a Si dangling bond (backed by three C) near the interface of SiO2 on 4H-SiC(11-20) (0.8 Å into the 4H-SiC from interface 2, total charge -1, reaction: Si-H → H in one of that atom's back bonds) was studied in r2SCAN meta-GGA (remark: one path at one site in one model; only H's modes are counted; the same calculation in HSE06 missed its lab check), where its zero-point correction to the forward barrier (with hydrogen) equals -0.076 eV, its zero-point correction to the forward barrier (with deuterium) equals -0.054 eV, its zero-point correction to the reverse barrier (with hydrogen) equals -0.071 eV, its zero-point correction to the reverse barrier (with deuterium) equals -0.050 eV, its zero-point correction to the reaction energy (with hydrogen) equals -0.005 eV and its zero-point correction to the reaction energy (with deuterium) equals -0.003 eV.